Computed values

rev-vdW-DF2//r²SCAN+rVV10 predicts that the reaction BH3(g) → BH2* + H* (dissociative adsorption) at the two atoms of one dimer (bare Si and bare Si) on clean Si(001)-2×1, strained by +1.5% in its plane (2.44 nm² cell) (remark: not checked against measurements) has an E_ads of the unreacted molecule (negative = bound) of -1.99 eV and an energy of reaction, from isolated reactants to product of -1.96 eV.
rev-vdW-DF2//r²SCAN+rVV10 predicts that the etch step H2O2(g) → H2O (near the surface, with no covalent bond to it) + O (on its neighbour Si and a further Si), with the surface's Si-Si parted (the first reaction of H2O2 near the Ge-Si back bond of (*Si)2(*SiH)GeH) on Si0.5Ge0.5(100)-(2×1), with one H on each dimer atom (at a site where one Si atom starts bonded to Si at 2.35, Ge at 2.38, Ge at 2.40, Ge at 2.41 Å, 1.22 nm² cell) (remark: not checked against measurements; one random arrangement of the alloy) has an adsorption energy E_ads prior to reaction, with negative values for exothermic adsorption of -0.27 eV and a reaction energy referenced to the separated reactants of -4.76 eV.
r²SCAN+rVV10 gives the etch step O3(g) → O (on 2 C) + O2 (near the surface, with no covalent bond to it) (O3 breaking its O-O bond) on free sheet of graphene (A = 1.30 nm² per surface cell) (remark: not checked against measurements; its electronic state is in doubt) an adsorption energy E_ads prior to reaction, with negative values for exothermic adsorption of -0.40 eV and a reaction energy referenced to the separated reactants of -0.89 eV.
RPBE//r²SCAN+rVV10 gives the etch step (*O)3Si(NH2) + H2O(g) → (*O)2Si(NH2)(OH) + *OH (H2O breaking the Si-O back bond) on (101) surface of α-cristobalite SiO2 with a single-silanol density of 4.9 nm⁻² (1.63 nm² slab model) (remark: not checked against measurements) an adsorption energy ΔE_ads of the unreacted species (more negative = more strongly bound) of -0.29 eV, a ΔE_rxn from isolated reactants to product of 1.16 eV and an energy change on forming the product from the separated reactants at the most favourable site identified of 0.26 eV.